We ran VASP (HSE06 single points, Freysoldt) on four-coordinate vacancy with Nb and Mg neighbors in HfO2 (Δμ(O) = −4 eV) and found that its thermodynamic trap depth for the first electron is 2.27 eV, its defect relaxation energy for the first captured electron is 1.14 eV and its U_eff is 0.526 eV.